Computed values

With ωB97X-D3(BJ), we obtain for the gas-phase silylation Cu(iPr-amd) + SiH2Cl2 → Cu(SiHCl2) + HiPr-amd (HiPr-amd: N,N'-diisopropylacetamidine, iPr-amd: N,N'-diisopropylacetamidinate) a reacting Cu-N bond length in reactant 1 of 2.02 Å, a Mayer bond order of the first reactant's reacting copper–nitrogen bond of 0.97, an atomic charge of Cu in the first reactant from Hirshfeld population analysis of 0.36 e, a length of the reacting H–Si bond in the second reactant of 1.47 Å and a Mayer bond order of the reacting H-Si bond in the second reactant of 0.94.